Computed values

compound, space group, case, functional, result
xifengite (Fe5Si3), -, "substitutional Nb impurity at the Fe site (8-fold site), 1 in 20", HSE06 hybrid DFT, density of states within about 0.4 eV of the Fermi level 0.247 states/eV per atom; spin polarisation near the Fermi level -18.72 %; net spin moment of the cell 40.2 μB; largest spin moment on one atom 2.660 μB
Ag3Sc3Mg2, No. 2, -, rMS-RPBEl, density of states within about 0.4 eV of the Fermi level 0.746 states/eV per atom
L12 Ni3Mn, No. 221, "substitutional Zn impurity at the Mn site, 1 in 8", GGA-PBEsol, density of states within about 0.4 eV of the Fermi level 1.169 states/eV per atom; spin polarisation near the Fermi level 11.98 %; net spin moment of the cell 33.2 μB; largest spin moment on one atom 3.044 μB
Al9CuMo2, No. 149, "neutral Cu-on-Mo antisite defect (next to 9 Al and 3 Cu), 36-atom cell", r²SCAN+rVV10, density of states within about 0.4 eV of the Fermi level 0.318 states/eV per atom
Bi2InCu2Se2O4, No. 139, -, DFT-LDA, density of states within about 0.4 eV of the Fermi level 0.272 states/eV per atom
D022 NbAl3, I4/mmm, "Cd substituting for Nb, 20% Cd", HSE06 hybrid DFT, density of states within about 0.4 eV of the Fermi level 0.266 states/eV per atom
Zn8Cu4Ag, No. 12, "neutral H interstitial, 26-atom cell", DFT-LDA, density of states within about 0.4 eV of the Fermi level 0.179 states/eV per atom
Ga2In2Mg, No. 127, "substitutional Hg impurity at the In site, 1 in 12", HSE06 hybrid DFT, density of states within about 0.4 eV of the Fermi level 0.394 states/eV per atom
ordered Hf0.2Ti0.8Te2, No. 164, "substitutional S impurity at the Te site (site 5 of 5), 1 in 30", r²SCAN+D3(BJ), density of states within about 0.4 eV of the Fermi level 0.450 states/eV per atom
Pt3Se4, R-3m, "I substituting for Se (site 2 of 2), 1 in 16", r²SCAN+rVV10, density of states within about 0.4 eV of the Fermi level 0.310 states/eV per atom
Al4InIrNd, No. 123, -, GGA-PBEsol, density of states within about 0.4 eV of the Fermi level 0.994 states/eV per atom; spin polarisation near the Fermi level 70.73 %; largest spin moment on one atom 2.990 μB
Cu2Ag7, No. 12, -, GGA-PBEsol, density of states within about 0.4 eV of the Fermi level 0.266 states/eV per atom; shear modulus (Hill average) 35.47 GPa; Young's modulus (Hill average) 97.28 GPa; Poisson's ratio (Hill average) 0.371; longitudinal speed of sound in a polycrystal 4.061 km/s; transverse speed of sound in a polycrystal 1.838 km/s